First-principles data

HSE06 ΔSCF on r2SCAN+rVV10 geometries predicts that an N atom (in C6H17HfN2O; bonded to 2 C and Hf; one of 2 alike) of the adsorbed product of the step O-Hf(NEtMe)3* + H2O → O-Hf(NEtMe)2(OH)* + HNEtMe (earlier: Hf(NEtMe)4 binds at O-H and loses NEtMe as HNEtMe) on α-cristobalite SiO2(101) slab with single (Q3) silanols at a coverage of 4.9 nm⁻² (at a coverage of 0.61/nm²) (remark: its lab check passed, but had no case like this; the product may have lower forms) has a N 1s BE (vs. E_vac of the adsorbate-free surface, one-point calibration to experiment) of 402.76 eV.

r2SCAN+rVV10 predicts that a surface Ru atom (bonded to 9 Ru, and to Cl of the adsorbate; 1.2 Å below the adsorbate-free surface's top heavy atom; one of 4 alike) beside reacted BCl3 (split into BCl2 (on O and Ru) and Cl (on Ru)) on Ru(0001) with a quarter monolayer of atomic oxygen adsorbed at hcp hollows in a (2×2) arrangement (at a coverage of 0.99/nm²) (remark: other products may be lower) has a smallest bonded Ru–Ru distance of 2.57 Å, a longest Ru-Ru bond distance of 2.73 Å and a Ru–Cl bond length to the adsorbate of 2.47 Å.

PBEsol gives TiO2 (rutile phase, 8-f.u. supercell, 1 Ti replaced with Si) (monodomain P1 phase at 0 K, epitaxially strained in the (101) plane to match SnO2, ideal rutile parent axes, fixed-strain conditions) (remark: the same calculation in r2SCAN+rVV10 missed its lab check; the cell is polar, so this may be a frozen ferroelectric's response; undoped rutile TiO2 comes out much too soft) a directionally averaged static relative permittivity εr of 67.7, a static k value in the film thickness direction of 51.6, a static relative permittivity along the a axis of 62.4, a static relative permittivity along the b axis of 65.1 and a static permittivity parallel to the c axis of 75.7.

HSE06 (relaxed in HSE06) gives an O vacancy in amorphous In-Ga oxide (In:Ga = 1:1) (180-atom sample no. 8) (remark: a learned potential made the glass; not checked against measurements) an effective long-range hopping barrier with the deepest site as energy zero, charge +2 of 1.72 eV.

r2SCAN+rVV10 gives one copper atom on free-standing monolayer 1H-WS2 with a vacancy of one tungsten and three of its sulfur neighbours (cut from the upper face) (at the site where it settles coming from above, 77 atoms per repeat unit of the sheet) an energy of the highest occupied state referenced to the atom-side vacuum level of -5.65 eV and a LUMO energy relative to the vacuum level on the atom's side of -5.34 eV.

B3LYP-D4/C-PCM predicts that TS1 for Si-O cleavage of SiF3-OSiH3 (SiO2 cluster model) by H3PO4 + H3O⁺ in aqueous solution (3 further explicit waters, etchant at 1 mol/L, its parts already together, associative path; at this point: Si-O forms) has a distance between the central Si and the leaving O of 1.603 Å, a magnitude of the imaginary vibrational frequency of 157 1/cm, a length of the forming Si–O bond of 2.257 Å and a ∠(forming bond, bond to LG) of 84 deg.

HSE06 (partly with r2SCAN force constants) + T-matrix and Boltzmann transport gives a tantalum substitutional on silicon (Ta_Si) in 4H-SiC (4H structure, k site of the Si sublattice, defect charge +1, 1e20 defects per cm³, phonon-carrier scattering excluded, isotropic average) (remark: the same calculation in r2SCAN missed its lab check on dopants that give free carriers; the defect's scattering is probably a little low; from a small supercell, whose images affect the defect strongly) a lattice thermal conductivity κL at 200 K of 185 W/m-K, a lattice thermal conductivity κL at 400 K of 112 W/m-K and a lattice thermal conductivity κL at 600 K of 82.8 W/m-K.

PBE0-D3(BJ)//ωB97X-D3(BJ) gives the removal of one bromine atom from an isolated AsHBr molecule to leave AsH (remark: not checked against measurements) a ΔE_diss(0 K) of 2.69 eV.

HSE06 predicts that B on Ga's site next to a vacancy of Ga in wurtzite GaN [P63mc] (charge 0, spin 3/2, about C1 symmetry, nucleus: Ga with 4 N at 1.92 to 1.99 Å, 3.62 Å from the atom with the most spin) has a CQ(⁶⁹Ga) of 15.5 MHz, a quadrupolar asymmetry parameter ηQ of 0.70, a spin density integrated over the atom's Voronoi cell of -0.006 electrons, a s-projected spin magnetization within the atom's PAW sphere of -0.006 electrons, a p contribution to the site's PAW-sphere spin magnetisation of -0.011 electrons and a d-orbital spin population in the atom's PAW sphere of 0.008 electrons.

PBE0-D3(BJ) predicts that the gas-phase reaction Zr(vinyl)(OMe)3 → Zr(OMe)3 + vinyl (remark: not checked against measurements) has a bond dissociation enthalpy at 298 K of 321.5 kJ mol⁻¹ and an entropy of reaction at 298 K and 1 bar of 178 J/(mol K).

r2SCAN + Landauer transport gives the Ni-doped Σ7 (321)[-111] symmetric tilt grain boundary of bcc W (W-site substitution, solute areal density 1.06 nm⁻²) (remark: this method missed its lab check on pure metals' clean boundaries; may not be converged) an excess specific resistance relative to the clean boundary of 0.13 fΩ m², a RA product of 1.30 fΩ m², an average reflection probability R of 52.0 % and a Landauer conductance per unit area of 0.3989 ×10¹⁵ S/m².

r2SCAN+rVV10 predicts that non-polar orthorhombic (Pbcn) Hf0.5Zr0.5O2 with C on 6.25% of the cation sites (stress-free, one quasi-random Hf15Zr15C2O64 cell) (remark: not checked against measurements) has a min(apc, bpc, cpc) of 4.910 Å, a middle pseudocubic lattice parameter of 5.211 Å and a longest cell edge in the pseudocubic setting of 5.713 Å.

r2SCAN+rVV10 gives the reaction [C5H7O2]* + Hf(NEtMe)4 → NEtMe* + [C5H7O2]Hf(NEtMe)3 (Hf(NEtMe)4 = tetrakis(ethylmethylamido)hafnium) at a full inhibitor layer of acetylacetone (enol) (bound by Hacac + NH2* → C5H7O2* + NH3; 3.4 per nm²), less one molecule per cell, on non-crystalline Si3N4 with 4.3 surface NH2 and 4.3 surface NH per square nanometer (1.16 nm² surface unit cell) (remark: not checked against measurements; from a constrained structure, not a true saddle; its edge-sharing tetrahedra may be unusually reactive; one patch of a glass that a learned potential made; the slab has a lower form) a transition-state energy relative to the separated reactants of 2.81 eV.

LAK on r2SCAN geometries predicts that an O atom (bonded to 1 In, 1 Ga and 1 Zn at 1.82 to 2.09 Å) in amorphous mixed oxide of indium, gallium and zinc in the atomic proportions 1:2:1 (quenched, defect-free, sample ID 3) (remark: such values missed their lab check; a learned potential made the glass) has a NQCC C_Q for ¹⁷O of 5.59 MHz.

rev-vdW-DF2 gives the reaction SiCl2CH3* → CH3* + SiCl2* on Ni(111) a stretched C-Si bond length in the TS geometry (bond breaking) of 2.32 Å, a ν‡ (magnitude of the imaginary frequency, fixed slab) of 175 1/cm, a net atomic Bader charges summed over the adsorbate in the transition state of 0.07 e and a ZPE correction to the forward barrier of -0.05 eV.

ωB97X-D3(BJ) predicts that gaseous BiI3⁺ (doublet, rearranged, cation of: bismuth triiodide) has a smallest Bi–I separation of 2.672 Å.